First-principles data

## initially bare W(110), then modified (added F: 7.1 per nm²), recoil ejection of F from the surface, kick along the outward normal to the F atom, which has 2 F-W bonds to the surface and is outermost, 0.85 nm² cell at 0 K
r²SCAN results
mean length of its F-W bonds to the surface (before the kick): 2.12 Å
Bader partial charge on the recoil fluorine atom before it is kicked: -0.69 e
average net atomic charge (Bader) per W atom bonded to it before the recoil is applied: 0.26 e